Calculated properties

Task: estimate the optB88-vdW//rev-vdW-DF2 result for SiH3F adsorbed on Si/Ti-terminated C54-TiSi2(131) (axes a < b < c) (remark: the same calculation in rev-vdW-DF2 missed its lab check).
Answer: ΔE$_{ads}$ (negative for stable adsorption) -1.22 eV and formation energy w.r.t. HF(g) + SiH$_4$(g) + H$_2$(g) -2.38 eV

Task: estimate the r2SCAN ΔSCF on HSE06 geometries result for a Ga atom (bonded to 2 N at 1.84 to 1.85 Å and 1 O at 1.92 Å; 1.9 Å from the defect's centre; 1.5 Å into the Al0.25Ga0.75N from the interface at the Ga face (0001) of Al0.25Ga0.75N) at an N vacancy (charge +3; 1.5 Å into the Al0.25Ga0.75N from the interface at the Ga face (0001) of Al0.25Ga0.75N) in a stack of Al$_2$O$_3$/Al$_{0.25}$Ga$_{0.75}$N(0001) interface (remark: atoms' shifts narrowly missed their lab check; one small model of the interface; the glass has partly ordered; includes a wider rearrangement of the stack; atoms move off their sites; not converged with the cell's size).
Answer: defect-induced shift in the Ga 2p binding energy of the same atom 1.87 eV

Task: estimate the r2SCAN molecular dynamics result for a lattice Al atom given an initial recoil energy in aluminium nitride (P6$_3$mc) (wurtzite structure, bonded to 4 N, 192-atom cell at 0 K, kicked along [-0.51 0.89 -0.38 -1], 42° from pointing at a bonded neighbour, on a line that passes 0.5 Å from the N atom 4.3 Å ahead).
Answer: maximum displacement of the primary knock-on atom after a recoil of 35.7 eV 3.31 Å, maximum displacement of the primary knock-on atom after a recoil of 42.8 eV 4.32 Å, maximum displacement of the primary knock-on atom after a recoil of 46.9 eV 4.71 Å and maximum displacement of the primary knock-on atom after a recoil of 51.4 eV 5.07 Å

Task: estimate the r2SCAN on r2SCAN+rVV10 geometries result for a free-standing (10-10) film of 6 cation layers cut from wurtzite (P63mc) ZnO (2×1 cell, with 1 × (O added as a peroxide) on each face per 34 Å² cell) (remark: not checked against measurements).
Answer: surface energy per unit area (mean of both faces, relative to the crystal and free O2 at 0 K) 1.61 J/m², relative energy (bulk P63mc wurtzite plus free O$_2$ at 0 K set to zero) 280.9 meV per cation, surface peroxide formation energy E$_f$ per extra O atom (bare slab reference, O$_2$ reservoir, negative if favorable) 1.028 eV and absolute vacuum-level difference between the two surfaces 0.00 eV

Q: What does PBEsol give for the β-Sn symmetric tilt GB (rotation axis [1-10], GB plane (552)) (remark: not checked against measurements; the work of separation may be too high; may depend on the cell's size; the boundary is a wide layer)?
A: The work of separation is 1.00 J/m².

Task: estimate the r2SCAN result for C diffusion along the coincidence interface of Rh(111) with O-terminated α-quartz SiO2(0001) (matched at 13:4 surface cells, rotated by 13.9°, SiO2 strained by -1.5% and -1.5%) (remark: this method missed its lab check; an idealized interface).
Answer: diffusion activation energy along [-101], including any defect formation 1.15 eV, diffusion activation energy along [1-21], including any defect formation 1.15 eV, activation energy in the easiest direction minus the bulk value -0.46 eV and segregation-corrected activation energy difference, Q$_{gb}$ + E$_{seg}$ − Q$_{bulk}$ (easiest direction) -1.27 eV

Q: What does r2SCAN give for a Zn atom (bonded to 4 O; 2.61 Å from the defect) at an O vacancy holding one H (charge +1; as H on metal; the missing O was bonded to 3 In and 1 Zn; nearest metals In at 1.9 Å, In at 2.5 Å, In at 2.5 Å, Zn at 2.6 Å and In at 3.3 Å) in a-In–Ga–Zn–O with cation ratio In:Ga:Zn = 5:1:3 (remark: such values missed their lab check; a learned potential made the glass; includes a lasting rearrangement of the glass; the sign means little, as η is near 1)?
A: The ⁶⁷Zn quadrupole coupling C_Q (eQV_zz/h) is 30.8 MHz and the η$_Q$ is 0.94.

Q: What does r2SCAN give for an O atom (bonded to 4 Zn; 3.22 Å from the defect) at an O vacancy (charge 0; the missing O was bonded to 1 In and 3 Zn; nearest metals Zn at 1.4 Å, Zn at 1.8 Å, In at 2.0 Å, Zn at 2.5 Å and Zn at 3.1 Å) in amorphous In-Zn oxide (In:Zn = 1:3) (remark: such values missed their lab check; a learned potential made the glass; the structure isn't a minimum in HSE06)?
A: The C_Q(¹⁷O) is -1.48 MHz and the η$_Q$ is 0.84.

Task: estimate the LAK on r2SCAN geometries result for an O atom (bonded to 1 In, 1 Ga and 2 Zn; 3.41 Å from the defect) at interstitial H (charge -1; as a hydroxyl; nearest metals Zn at 2.6 Å, Zn at 2.6 Å, Ga at 2.6 Å, Ga at 2.6 Å and In at 2.9 Å) in amorphous In-Ga-Zn oxide (In:Ga:Zn = 1:1:2) (remark: such values missed their lab check; a learned potential made the glass; metals trap two of the electrons, and in HSE06 such forms are almost never as stable as charge +1; includes a lasting rearrangement of the glass).
Answer: C_Q(¹⁷O) 3.62 MHz

Q: What does ωB97X-D3(BJ) give for the pre-reactive complex of the abstraction TiCl$_4$ + H → TiCl$_3$ + HCl in the gas phase (doublet)?
A: The scissile Ti–Cl bond distance is 2.16 Å, the Mayer bond order of the Ti–Cl bond broken in the reaction is 1.19, the distance between the H and Cl atoms that become bonded in the reaction is 3.71 Å and the MBO of the H–Cl bond that forms in the reaction is 0.00.

Task: estimate the rev-vdW-DF2 result for the reaction Co(tmeda)Cl2* → Co(CH3N(CH3)CH2CHN(CH3)CH3)Cl2* + H* on Al/Co-terminated CoAl(110) (tmeda: tetramethylethylenediamine) (remark: this method missed its lab check).
Answer: activation barrier relative to the adsorbed reactant 1.64 eV and E$_{TS}$ − E(gas-phase reactant) -0.41 eV

Task: estimate the rev-vdW-DF2//r2SCAN+rVV10 result for the reaction hexyne → C6H9* + H* (by C-H scission; hexyne = 3-hexyne) on clean Cu(111) surface (0.88 nm² cell) (remark: not checked against measurements).
Answer: E(adsorbed products) − E(separated reactants), with the surface annealed -0.74 eV